{"compound": "Cu2MnHfS4", "space_group": "Pmc21", "method": "r2SCAN+rVV10", "formation energy [eV/atom]": -1.05}
{"compound": "Cr5Ge", "space_group": "Cmmm", "method": "DFT (r2SCAN)", "formation energy [eV/atom]": 0.03}
{"compound": "Mg2CdBi2", "space_group": "P-3m1", "method": "r2SCAN+rVV10", "formation energy [eV/atom]": -0.14}
{"compound": "ZrTi2Co", "space_group": "Cmcm", "method": "DFT (PBEsol)", "formation energy [eV/atom]": -0.22}